{"formula": "monoclinic O₂Zr", "sg": "P2₁/c, no. 14", "case": "La–La complex (La_Zr–La_Zr), charge -1, spin 1/2, about C1 symmetry, nucleus: Zr with 7 O at 2.07 to 2.20 Å, 2.18 Å from the atom with the most spin", "xc": "PBEsol on HSE06 geometries", "remark": "this charge is never the stable one; the sign means little, as η is near 1", "⁹¹Zr nuclear quadrupole coupling constant (NQCC) [MHz]": -24.8}